| compound | case | functional | remark | result |
|---|---|---|---|---|
| Al substituting on the Si site at the (211) twin interface in C11b-type WSi2 | substituting for Si 2.5 Å from the boundary plane, one solute atom per 0.85 nm² | r²SCAN | not checked against measurements | E_seg relative to a substitutional site in bulk WSi2 (negative if bound) 0.00 eV |
| Ti substituting for Si at the coincidence interface of tetragonal WSi2(110) with Ti-terminated TiN(111) | one solute atom per 0.71 nm², matched at 4:9 surface cells, rotated by 0.2°, TiN strained by 1.2% and 0.4% | RPBE | not checked against measurements; an idealized interface, with no sites tried inside the TiN | ΔE_seg for the lowest-energy segregation site, bulk WSi2 substitutional reference (negative = attractive) -0.67 eV |